{"formula": "Ga₂PAs", "sg": "No. 46", "xc": "vdW-DF-cx", "remark": "doubtful: it includes the strain energy of another functional's geometry", "energy relative to the P-4m2 order [meV/atom]": 0.851}